Computed values

Compound, Symmetry, Case, Functional, Result
monoclinic NiIr2CoSi4, "Pm, #6", at 12 GPa, DFT-PBE, longest Si–X distance (X = first-shell neighbor) 2.706 Å; change in cell volume -6.992 %
high-temperature clinoenstatite (MgSiO3), -, ε_biax = +1.5% in the (001) plane, DFT-PBE, longest Si–X distance (X = first-shell neighbor) 1.681 Å; out-of-plane strain ε⊥ for the (001) orientation -0.888 %
TiSi, Cmmm, +1.5% biaxial strain in the (001) plane, DFT-PBE, longest Si–X distance (X = first-shell neighbor) 2.840 Å; out-of-plane strain ε⊥ for the (001) orientation -1.172 %
monoclinic GeSi5, "C2/m, #12", +2% uniaxial strain parallel to [010], DFT-PBEsol, longest Si–X distance (X = first-shell neighbor) 2.410 Å; mean strain normal to the load axis -0.441 %
orthorhombic SnSi3O8, "Cmmm, #65", -1.2% uniaxial strain parallel to [100], DFT-PBEsol, longest Si–X distance (X = first-shell neighbor) 1.894 Å; mean strain normal to the load axis 0.190 %
monoclinic SnSi4Ge5, "Cm, #8", -3% uniaxial strain parallel to [001], DFT-r2SCAN, longest Si–X distance (X = first-shell neighbor) 2.420 Å; mean strain normal to the load axis 0.511 %
Ti8Si5Ge3, Pm, -1% biaxial strain in the (001) plane, DFT-PBEsol, longest Si–X distance (X = first-shell neighbor) 3.191 Å; out-of-plane strain ε⊥ for the (001) orientation 1.350 %
monoclinic GeSi2O6, "C2, #5", ε_biax = -0.5% in the (001) plane, DFT-r2SCAN, longest Si–X distance (X = first-shell neighbor) 1.624 Å; out-of-plane strain ε⊥ for the (001) orientation 0.179 %
monoclinic MoWSi4, "P2, #3", ε_biax = -2.4% in the (001) plane, DFT-PBEsol, longest Si–X distance (X = first-shell neighbor) 2.714 Å; out-of-plane strain ε⊥ for the (001) orientation 1.385 %
SnSi6Ge7, C2, +1% biaxial strain in the (100) plane, DFT-PBEsol, longest Si–X distance (X = first-shell neighbor) 2.432 Å; out-of-plane strain ε⊥ for the (100) orientation -0.693 %
Pt3NiGe2Si2, Pm, +3% biaxial strain in the (100) plane, DFT-PBEsol, longest Si–X distance (X = first-shell neighbor) 2.856 Å; out-of-plane strain ε⊥ for the (100) orientation -2.897 %
orthorhombic GeSiO4, "Cmmm, #65", ε_biax = +3% in the (001) plane, DFT-PBEsol, longest Si–X distance (X = first-shell neighbor) 1.871 Å; out-of-plane strain ε⊥ for the (001) orientation -1.539 %
orthorhombic Tl6SiGeF14, "Cmmm, #65", -, DFT-r2SCAN, longest Si–X distance (X = first-shell neighbor) 1.701 Å
monoclinic Sn3Ge2Si, "Cm, #8", -3.6% uniaxial strain parallel to [100], DFT-r2SCAN, longest Si–X distance (X = first-shell neighbor) 2.607 Å; mean strain normal to the load axis 0.756 %
monoclinic Ge2SiC, "Cm, #8", +4.5% uniaxial strain parallel to [001], DFT-r2SCAN, longest Si–X distance (X = first-shell neighbor) 2.508 Å; mean strain normal to the load axis -1.100 %
orthorhombic GeSi7, "Amm2, #38", at 3 GPa, DFT-PBEsol, longest Si–X distance (X = first-shell neighbor) 2.365 Å; change in cell volume -3.042 %
Co3GeSi2, Cmmm, -1% biaxial strain in the (010) plane, DFT-PBEsol, longest Si–X distance (X = first-shell neighbor) 2.839 Å; out-of-plane strain ε⊥ for the (010) orientation 1.286 %
monoclinic SnGeSi4O12, "C2, #5", ε_biax = +2% in the (001) plane, DFT-PBE, longest Si–X distance (X = first-shell neighbor) 1.649 Å; out-of-plane strain ε⊥ for the (001) orientation -0.067 %
monoclinic PdPtSi2, "Cc, #9", ε_biax = +1% in the (010) plane, DFT-PBE, longest Si–X distance (X = first-shell neighbor) 2.926 Å; out-of-plane strain ε⊥ for the (010) orientation -0.936 %
orthorhombic Ge3Si7, "Imm2, #44", -, DFT-PBEsol, longest Si–X distance (X = first-shell neighbor) 2.395 Å
RhSi, P21/c, -1.5% biaxial strain in the (100) plane, DFT-PBE, longest Si–X distance (X = first-shell neighbor) 2.838 Å; out-of-plane strain ε⊥ for the (100) orientation 1.239 %
NiCaSi2O6 clinopyroxene, -, -2% uniaxial strain parallel to [001], DFT-PBE, longest Si–X distance (X = first-shell neighbor) 1.693 Å; mean strain normal to the load axis 0.481 %
monoclinic MoW2Ge3Si3, "Cm, #8", ε_biax = -0.75% in the (001) plane, DFT-PBE, longest Si–X distance (X = first-shell neighbor) 2.729 Å; out-of-plane strain ε⊥ for the (001) orientation 0.291 %
NbMoGe2Si2, F222, -1.5% uniaxial strain along [100], DFT-r2SCAN, longest Si–X distance (X = first-shell neighbor) 3.292 Å; mean strain normal to the load axis 0.384 %
orthorhombic Ti3NbSi2Ge2, "Pmmm, #47", +2.25% uniaxial strain parallel to [010], DFT-PBEsol, longest Si–X distance (X = first-shell neighbor) 2.957 Å; mean strain normal to the load axis -0.452 %
Ti4PtNi3Si4, Pm, +2.4% biaxial strain in the (001) plane, DFT-r2SCAN, longest Si–X distance (X = first-shell neighbor) 2.728 Å; out-of-plane strain ε⊥ for the (001) orientation -1.563 %
monoclinic SiGe, "P2/c, #13", ε_biax = +4.5% in the (001) plane, DFT-PBE, longest Si–X distance (X = first-shell neighbor) 2.897 Å; out-of-plane strain ε⊥ for the (001) orientation -2.233 %
orthorhombic tridymite (SiO2), C2221, +1.2% uniaxial strain along [100], DFT-PBE, longest Si–X distance (X = first-shell neighbor) 1.626 Å
orthorhombic TiZrSi2, "Pmn2_1, #31", at 2.5 GPa, DFT-PBE, longest Si–X distance (X = first-shell neighbor) 2.932 Å; change in cell volume -1.680 %
Ti2SiGeN4O2, P1, -, DFT-PBEsol, longest Si–X distance (X = first-shell neighbor) 1.750 Å
orthorhombic ZrTa2HfSi4, "Pmm2, #25", ε_biax = -1% in the (001) plane, DFT-r2SCAN, longest Si–X distance (X = first-shell neighbor) 3.076 Å; out-of-plane strain ε⊥ for the (001) orientation 1.620 %
monoclinic NiTi3Si4, "Pm, #6", at 5 GPa, DFT-PBEsol, longest Si–X distance (X = first-shell neighbor) 2.897 Å; change in cell volume -3.427 %